First-principles data

DFT (r2SCAN) gives Ir₇Ni₂Sr₃ (R3̄m, rhombohedral) a reflectance (450 nm) of 67 %, a reflectance (550 nm) of 69 %, a reflectance (633 nm) of 67 % and a reflectance (650 nm) of 67 %. DFT (r2SCAN) gives AgHf (P4/nmm, tetragonal) a reflectance (450 nm) of 55 %, a reflectance (550 nm) of 55 %, a reflectance (633 nm) of 55 % and a reflectance (650 nm) of 55 %. DFT (r2SCAN) predicts that Zn₂Ir₂Th (P4/mmm, tetragonal) has a reflectance (450 nm) of 51 %, a reflectance (550 nm) of 62 %, a reflectance (633 nm) of 60 % and a reflectance (650 nm) of 59 %. DFT (r2SCAN) gives Pt₂CaBaAs₂ (P3̄m1, trigonal) a reflectance (450 nm) of 35 %, a reflectance (550 nm) of 42 %, a reflectance (633 nm) of 58 % and a reflectance (650 nm) of 59 %. DFT (r2SCAN) predicts that Ga₂Pd₂Mg₇ (C2/m, monoclinic) has a reflectance (450 nm) of 72 %, a reflectance (550 nm) of 71 %, a reflectance (633 nm) of 71 % and a reflectance (650 nm) of 71 %. DFT (r2SCAN) gives AlMoW₂ (Ama2, orthorhombic) a reflectance (450 nm) of 55 %, a reflectance (550 nm) of 58 %, a reflectance (633 nm) of 57 % and a reflectance (650 nm) of 57 %. DFT (r2SCAN) predicts that SnNi₄Sr₂As₃ (P4̄m2, tetragonal) has a reflectance (450 nm) of 28 %, a reflectance (550 nm) of 42 %, a reflectance (633 nm) of 51 % and a reflectance (650 nm) of 52 %. DFT (r2SCAN) gives Cd₂Sm (P6/mmm, hexagonal) a reflectance (450 nm) of 45 %, a reflectance (550 nm) of 45 %, a reflectance (633 nm) of 55 % and a reflectance (650 nm) of 57 %.